| crystal | method | remark | energy penalty for substitutional occupancy by Pd relative to its most stable state there [eV] | energy of the Pd–vacancy complex on Ru sites above the most stable Pd configuration there [eV] |
|---|---|---|---|---|
| boundary diffusion of Pd in hcp Ru along the (10-12)[1-210] symmetric tilt boundary | RPBE | the same calculation in r2SCAN missed its lab check | 0.00 | 1.16 |